First-principles data

zinc-blende AlAs (F-43m), vacancy of As, in its lowest form at each charge
functional: HSE06 hybrid DFT
remark: not checked against measurements
relaxation volume (charge +1, Fermi level at the valence band top): -11.7 Å³
relaxation volume (charge +1, Fermi level at the conduction band bottom): -15.1 Å³
slope of the formation energy with tensile biaxial strain in the (001) plane (charge +1, Fermi level at the valence band top): 58 meV/%
slope of the formation energy with tensile strain under uniaxial stress along [110] (charge +1, Fermi level at the valence band top): 28 meV/%

exchange reaction Pt(CH3)2(CO)2(g) + AlCl3(g) → Pt(CH3)Cl(CO)2(g) + Al(CH3)Cl2(g)
functional: transition-state theory with Eckart tunneling on r2SCAN-D4//ωB97X-D3(BJ)
remark: not checked against measurements; overstated, as the saddle lies below the reactants
log10 of the rate constant in cm³ molecule⁻¹ s⁻¹ (100 °C, high-pressure limit): -17.1
log10 of the rate constant in cm³ molecule⁻¹ s⁻¹ (200 °C, high-pressure limit): -16.8
log10 of the rate constant in cm³ molecule⁻¹ s⁻¹ (300 °C, high-pressure limit): -16.5
log10 of the rate constant in cm³ molecule⁻¹ s⁻¹ (400 °C, high-pressure limit): -16.3

Sr-doped antipolar orthorhombic Pbca Hf0.5Zr0.5O2 with 9.38% Sr on the cation sites and 4.69% charge-compensating O vacancies on the O sites, stress-free, one quasi-random Zr15Hf14Sr3O61 cell
functional: r2SCAN+rVV10
mean Bader charge of Sr: 1.60 e
mean Bader charge of Hf: 2.71 e
mean Bader charge of Zr: 2.68 e
mean Bader charge of O: -1.36 e

native copper oxide modeled as Cu2O(100) with 5.6 bridging OH nm⁻², reaction [C2H5O]* + Ru(EtCp)2 → EtCp* + [C2H5O]Ru(EtCp) (Ru(EtCp)2 = bis(ethylcyclopentadienyl)ruthenium) at a full inhibitor layer of ethanol (bound by EtOH + OH* → C2H5O* + H2O; 5.6 per nm²), less one molecule per cell,, 1.43 nm² cell, gas at 10 Pa
functional: transition-state theory on HSE06-D3(BJ)//r2SCAN+rVV10
remark: not checked against measurements; from a constrained structure, not a true saddle; with estimated vibrations
log10 of the rate constant of the reaction from the adsorbed state in s⁻¹ (250 °C): -33.3